Simulation summary

| crystal | space group | case | theory | remark | energy of substitution [eV] |
|---|---|---|---|---|---|
| Ge2N2O | Cm, #8 | Ge-site Zn (Zn_Ge), 1/12 substitution | DFT-LDA | doubtful: it includes the strain energy of another functional's geometry | 4.70 |
| Sc2RuZn4 | P4/nmm, #129 | Sc-site Y (Y_Sc) (10-fold site), 1/8 substitution | DFT (PBEsol) | - | 0.81 |
| Ba2LaNbO6 | C2/m, #12 | Ba-site Sc (Sc_Ba), 1/6 substitution | r²SCAN+D3(BJ)-ATM | - | 1.51 |
| Mg3Gd | Fm-3m, #225 | Gd-site Y (Y_Gd), 1/8 substitution | MACE-MPA-0 (machine-learned potential) | not the ground state | -0.03 |
| La5Ga2 | C2/c, #15 | Ga-site Cd (Cd_Ga), 1/8 substitution | MACE-MPA-0 (machine-learned potential) | - | 0.51 |
| USbTe | P4/nmm, #129 | U-site Hf (Hf_U), 1/8 substitution | DFT (PBEsol) | - | -0.14 |
| C11b Cr2Al | - | Al-site Nb (Nb_Al), 1/9 substitution | DFT (PBEsol) | - | 0.62 |
| Nb3Te4 | P63/m, #176 | Nb-site In (In_Nb), 1/18 substitution | HSE06 hybrid DFT | doubtful | 2.34 |